Computed values

When BaSrZnSeO6 (F-43m) is calculated with r2SCAN (remark: doubtful: the cell and its end members may not have kept one structure), the energy of mixing ΔE_mix (reference states: Ba2ZnSeO6 and Sr2ZnSeO6, both in space group Fm-3m) is 10.10 meV atom⁻¹.